CdHgO2 in P4/nmm was studied in PBEsol, where its computed bandgap equals 0.00 eV. NiPtAl2 in P4/mmm, no. 123 ([100], [001] shear strain component = +4.5%) was studied in HSE06, where its computed bandgap equals 0.00 eV. Within HSE06, L10 VIr is found to have a computed bandgap of 0.00 eV. Within HSE06, NbWMo2 in Fm-3m, no. 225 is found to have a computed bandgap of 0.00 eV.